DFT results

[GGA-PBE] Cu2 K1 O3 Rb1 [R3̄m]: D(E) averaged from about 0.2 eV below to about 0.2 eV above EF = 0.517 states/eV per atom, isotropic shear modulus μ (Hill approximation) = 6.33 GPa, aggregate Young's modulus Y (VRH) = 17.24 GPa, second-order elastic constant C11 = 76.74 GPa, second-order elastic constant C12 = 58.96 GPa, second-order elastic constant C13 = -8.27 GPa
[GGA-PBE] Nb1 Se4 W1, 2D sheet, +1% in-plane biaxial strain: D(E) averaged from about 0.2 eV below to about 0.2 eV above EF = 0.543 states/eV per atom, E_strained − E_unstrained = 2.266 meV atom⁻¹, average in-plane stress σ2D (+ tensile, − compressive) = 1.196 N/m
[MS2] Au2 B2 C1 Lu1 [I4/mmm]: D(E) averaged from about 0.2 eV below to about 0.2 eV above EF = 0.220 states/eV per atom
[optB88-vdW] Au3 Co3 Sn2 [R3m]: D(E) averaged from about 0.2 eV below to about 0.2 eV above EF = 0.889 states/eV per atom, spin polarization P close to the Fermi level = -49.80 %, maximum spin magnetic moment on a single atom = 1.486 Bohr magnetons
[GGA-PBEsol] ZnSnBi2 [R3m], +4.5% shear strain between [11-20] and [0001]: D(E) averaged from about 0.2 eV below to about 0.2 eV above EF = 0.163 states/eV per atom, avg. Fermi velocity vF = 5.914 10⁵ m/s, E_strained − E_unstrained = 2.364 meV atom⁻¹, shear component of the stress tensor = 0.499 GPa
[LDA] Ag3 Cu3 Sn2 [Pm]: D(E) averaged from about 0.2 eV below to about 0.2 eV above EF = 0.242 states/eV per atom
[r2SCAN+rVV10] Re2S3Se [P3m1]: D(E) averaged from about 0.2 eV below to about 0.2 eV above EF = 0.756 states/eV per atom
[SCAN] Al3 Co3 Nb1 Ti1 [R3̄m]: D(E) averaged from about 0.2 eV below to about 0.2 eV above EF = 0.416 states/eV per atom